DFT results

Co(C2H5)Cl(ads) on Co(0001) was studied in rev-vdW-DF2, where its intramolecular Co–Cl bond length of the adsorbed species equals 2.19 angstrom.